| compound | space group | case | theory | result | measured |
|---|---|---|---|---|---|
| ordered W$_{0.5}$Mo$_{0.5}$Se$_2$(0001) slab | P-6m2 | - | r²SCAN+rVV10 | surface energy per unit area 0.19 J/m² | - |
| Ba$_2$CeCd$_2$As$_4$ | R-3m | temperature: 600, bands: hse06, carriers: holes, doping: 19 | r²SCAN's bands fitted to HSE06's (with spin-orbit coupling) | HSE06 band gap of the underlying bands, including spin–orbit coupling 0.76 eV | - |
| HfSn3O8 | P2/m | (001) surface | r²SCAN | surface energy per unit area 1.47 J/m² | - |
| LaFe6Pd2TlSb24 | P2 | temperature: 300 | r²SCAN | lattice thermal conductivity along the most conductive direction at 300 K (BTE, r2SCAN) 2.25 W m-1 K-1; isotopically pure average lattice thermal conductivity at 300 K (r2SCAN, BTE) 2.14 W m-1 K-1; relative weight of four-phonon processes in the scattering of heat-conducting phonons at 300 K (r2SCAN Boltzmann transport) 7.5 %; thermal-conductivity-weighted median phonon mean free path at 300 K from r2SCAN BTE calculations 44.7 nm; κ$_{lat}$ along the a axis at 300 K from the phonon Boltzmann equation in r2SCAN 2.25 W m-1 K-1; r2SCAN lattice thermal conductivity κ$_L$ in the b direction at 300 K from the phonon Boltzmann equation 2.00 W m-1 K-1 | - |
| Ca2TiSnO6 | R3 | temperature: 300 | Boltzmann equation in PET-MAD, on a structure that the potential relaxed and DFT didn't | proportion of lattice thermal conductivity due to interband phonon tunnelling at 300 K (Boltzmann transport, machine-learned interatomic potential) 5.10 %; MLIP-BTE ratio of four-phonon to total scattering for heat-conducting modes at T = 300 K 3.0 %; mean free path above which phonons carry half of the heat at 300 K (Boltzmann transport, machine-learned potential) 54.3 nm; MLIP lattice thermal conductivity in the a direction at 300 K from the phonon BTE 8.15 W m-1 K-1; lattice thermal conductivity κ$_b$ at 300 K from BTE calculations with an ML potential 8.15 W m-1 K-1; lattice thermal conductivity along the c axis at 300 K (BTE, MLIP) 6.95 W m-1 K-1 | - |
| orthorhombic KNbO$_3$ | - | - | r²SCAN | net magnetization 0.00 Bohr magnetons per atom | - |
| RbK2Na6Bi3 | #164 | - | r²SCAN+rVV10 | bulk modulus K 19 GPa | - |
| Sc$_3$NbB$_6$ | Amm2 | - | r²SCAN | shear modulus μ 182 GPa; Young's modulus (Y) 415 GPa | - |
| TlEr$_2$TaW$_2$O$_{12}$ | C2/c | - | PBE0 | heat of formation -2.72 eV atom⁻¹ | - |
| B$_2$O$_3$ | Cm | - | HSE | calculated bandgap energy 8.30 eV | B2O3 (α, hexagonal, P3121): band gap = 9.0 eV |
| PdSe | P4$_2$/m | - | HSE | calculated smallest valence-to-conduction band separation at the same k-point 0.71 eV; bandgap calculated with spin–orbit coupling (SOC) 0.33 eV; D$_{calc}$ 7.75 g/cc | band gap = 0.2 eV (B34, polycrystal, thermal gap, n-type), density = 7.8 g/cm³ |
| HfGeO$_4$ | I4$_1$/amd | temperature: 300 | Boltzmann equation in r²SCAN | average lattice thermal conductivity at 300 K from the Boltzmann transport equation with r2SCAN 12.95 W m-1 K-1; smallest principal value of the lattice thermal conductivity tensor at 300 K from the Boltzmann transport equation with r²SCAN 12.25 W m-1 K-1; max-to-min anisotropy ratio of the phonon thermal conductivity at 300 K from r²SCAN BTE calculations 1.17; mean fractional phonon linewidth at T = 300 K from r²SCAN Boltzmann transport calculations 1.37 %; relative coherence contribution to the lattice thermal conductivity at 300 K (BTE, r2SCAN) 2.86 % | - |